Calculated properties

transition-state theory on rev-vdW-DF2//r2SCAN+rVV10 (no better than guessing on published processes) predicts that the initial uptake of (cyclopentadienyl)indium with no inhibitor on clean Mo(110) vs. amorphous HfO2 with 6.7 OH/nm² (precursor partial pressure 10 Pa) (remark: this method missed its lab check on sticking probabilities; first steps on ideal surfaces, not a film's selectivity; one patch of a glass that a learned potential made; this approach missed its lab check on selectivity; uptake on Mo(110) may be too high) has an orders of magnitude by which uptake on Mo(110) is faster than on HfO2 at 150 °C of 3.6, an orders of magnitude by which uptake on Mo(110) is faster than on HfO2 at 250 °C of 3.7 and an orders of magnitude by which uptake on Mo(110) is faster than on HfO2 at 350 °C of 3.7.